Computed values

Within rev-vdW-DF2, Ge on S's site in free-standing monolayer 2H-MoS2 (remark: a lower bound, as the guest's own compounds aren't counted; not checked against measurements) is found to have a neutral defect formation energy (Mo-rich, Ge from diamond-structure Ge) of 1.83 eV and a neutral defect formation energy (S-rich, Ge from diamond-structure Ge) of 3.17 eV.